{"compound": "Ti₂GaSb₃", "space_group": "P4̄m2, #115", "method": "r2SCAN", "states at the Fermi level per eV per atom of its element (Ti 3d)": 0.84, "states at the Fermi level per eV per atom of its element (Ga 4s)": 0.039, "states at the Fermi level per eV per atom of its element (Ga 4p)": 0.20, "states at the Fermi level per eV per atom of its element (Sb 5s)": 0.008, "states at the Fermi level per eV per atom of its element (Sb 5p)": 0.16}
{"compound": "Y₃PdSi₃", "space_group": "Imm2, #44", "method": "r2SCAN", "states at the Fermi level per eV per atom of its element (Y 4d)": 0.94, "states at the Fermi level per eV per atom of its element (Pd 4d)": 0.20, "states at the Fermi level per eV per atom of its element (Si 3p)": 0.26}
{"compound": "V5Fe6Ni", "space_group": "Immm", "method": "r2SCAN", "states at the Fermi level per eV per atom of its element (V 3d)": 0.68, "states at the Fermi level per eV per atom of its element (Fe 3d)": 0.80, "states at the Fermi level per eV per atom of its element (Ni 3d)": 1.40}
{"compound": "Ti₄As₃", "space_group": "I4̄3d, #220", "method": "r2SCAN", "states at the Fermi level per eV per atom of its element (Ti 3d)": 1.28, "states at the Fermi level per eV per atom of its element (As 4s)": 0.011, "states at the Fermi level per eV per atom of its element (As 4p)": 0.13}
{"compound": "Ta4Nb3Cr", "space_group": "P4/mmm", "method": "r2SCAN", "states at the Fermi level per eV per atom of its element (Ta 5d)": 0.91, "states at the Fermi level per eV per atom of its element (Nb 4d)": 1.07, "states at the Fermi level per eV per atom of its element (Cr 3d)": 1.20}
{"compound": "Na₃MnPu₂Se₆", "space_group": "C2/m, #12", "method": "r2SCAN+rVV10", "states at the Fermi level per eV per atom of its element (Mn 3d)": 0.048, "states at the Fermi level per eV per atom of its element (Pu 6d)": 0.047, "states at the Fermi level per eV per atom of its element (Pu 5f)": 1.38, "states at the Fermi level per eV per atom of its element (Se 4p)": 0.084}
{"compound": "Ca₃TaO₆", "space_group": "R3̄, #148", "method": "r2SCAN", "states at the Fermi level per eV per atom of its element (Ca 3d)": 0.081, "states at the Fermi level per eV per atom of its element (Ta 5d)": 0.012, "states at the Fermi level per eV per atom of its element (O 2p)": 1.19}
{"compound": "La₅Cu₁₉P₁₂", "space_group": "P6̄2m, #189", "method": "r2SCAN", "states at the Fermi level per eV per atom of its element (La 5d)": 0.20, "states at the Fermi level per eV per atom of its element (La 4f)": 0.085, "states at the Fermi level per eV per atom of its element (Cu 3d)": 0.14, "states at the Fermi level per eV per atom of its element (P 3p)": 0.35}
{"compound": "NaCl-type YP", "method": "r2SCAN", "states at the Fermi level per eV per atom of its element (Y 4d)": 0.071, "states at the Fermi level per eV per atom of its element (P 3p)": 0.071}
{"compound": "La₂Pt₄Al₃", "space_group": "Cmce, #64", "method": "r2SCAN", "states at the Fermi level per eV per atom of its element (La 5d)": 0.61, "states at the Fermi level per eV per atom of its element (La 4f)": 0.073, "states at the Fermi level per eV per atom of its element (Pt 5d)": 0.25, "states at the Fermi level per eV per atom of its element (Al 3p)": 0.41}
{"compound": "V2Ag3Sb4", "space_group": "P63/mmc", "method": "r2SCAN", "states at the Fermi level per eV per atom of its element (V 3d)": 0.81, "states at the Fermi level per eV per atom of its element (Ag 4d)": 0.068, "states at the Fermi level per eV per atom of its element (Sb 5s)": 0.012, "states at the Fermi level per eV per atom of its element (Sb 5p)": 0.32}
{"compound": "Ti₅MoGa₂", "space_group": "P4̄m2, #115", "method": "r2SCAN", "states at the Fermi level per eV per atom of its element (Ti 3d)": 1.07, "states at the Fermi level per eV per atom of its element (Mo 4d)": 1.01, "states at the Fermi level per eV per atom of its element (Ga 4s)": 0.023, "states at the Fermi level per eV per atom of its element (Ga 4p)": 0.27}
{"compound": "YRhGa₃", "space_group": "Pm3̄m, #221", "method": "r2SCAN", "states at the Fermi level per eV per atom of its element (Y 4d)": 0.52, "states at the Fermi level per eV per atom of its element (Rh 4d)": 0.67, "states at the Fermi level per eV per atom of its element (Ga 4s)": 0.063, "states at the Fermi level per eV per atom of its element (Ga 4p)": 0.25}
{"compound": "Sc₅AsTe₅", "space_group": "C2/m, #12", "method": "r2SCAN+rVV10", "states at the Fermi level per eV per atom of its element (Sc 3d)": 0.82, "states at the Fermi level per eV per atom of its element (As 4s)": 0.003, "states at the Fermi level per eV per atom of its element (As 4p)": 0.046, "states at the Fermi level per eV per atom of its element (Te 5s)": 0.002, "states at the Fermi level per eV per atom of its element (Te 5p)": 0.063}
{"compound": "GeVS₂", "space_group": "P6₃/mmc, #194", "method": "r2SCAN", "states at the Fermi level per eV per atom of its element (Ge 4s)": 0.083, "states at the Fermi level per eV per atom of its element (Ge 4p)": 0.24, "states at the Fermi level per eV per atom of its element (V 3d)": 0.70, "states at the Fermi level per eV per atom of its element (S 3p)": 0.075}
{"compound": "La₂Pd₂GeP", "space_group": "P6̄m2, #187", "method": "r2SCAN", "states at the Fermi level per eV per atom of its element (La 5d)": 0.41, "states at the Fermi level per eV per atom of its element (La 4f)": 0.061, "states at the Fermi level per eV per atom of its element (Pd 4d)": 0.30, "states at the Fermi level per eV per atom of its element (Ge 4s)": 0.012, "states at the Fermi level per eV per atom of its element (Ge 4p)": 0.92, "states at the Fermi level per eV per atom of its element (P 3p)": 0.24}